DFT results

Compound  Symmetry  Case  Method  Conduction band minimum below the vacuum level [eV]
CuBaO2  Cmcm, #63  (010) surface, terminated by O over Ba, from the bulk band edges  HSE06  0.68
SnSr6O8  Fm-3m, #225  (100) surface, terminated by O over Sr4O2, from the bulk band edges  HSE06  0.85
Ga4CdSb4S  R3m, #160  (01-120) surface, terminated by Ga4Sb4 over CdS, from the bulk band edges  HSE06  4.06
tetragonal FeLaAsO  -  (113) surface, terminated by Fe2As1.5 (out of Fe2As2) over La, from the bulk band edges  r2SCAN  3.33
Y2Cu2O5  Pna21  (100) surface, ending in half a plane of O over Cu, Y, half a plane of O and O, from the bulk band edges  HSE06  3.00
Ba2SiSe4  P2_1/m, #11  (10-1) surface, terminated by Ba over Se, from the bulk band edges  r²SCAN+rVV10  1.59
TaCaO2N  Pmc2_1, #26  (110) surface, terminated by O (out of Ca2ON) over Ta, ON, Ca2N (out of Ca2ON) and O, from the bulk band edges  r2SCAN  1.87
post-perovskite MgGeO3  -  (021) surface, terminated by a half layer of Ge over O, from the bulk band edges  HSE06  3.43